When the (001) face of Ta$_{2}$MoO$_{6}$ (#136) (8.5 Å thick layer) is calculated with vdW-DF-cx (remark: doubtful: it includes the strain energy of another functional's geometry), the E$_{surf}$ is 2.43 J/m².

We ran r²SCAN+SOC on the (111) face of Sr$_{2}$Ca$_{6}$Ir (#225) (19.5 Å thick layer) (remark: doubtful: it includes the strain energy of another functional's geometry) and found that its E$_{surf}$ is 0.39 J/m².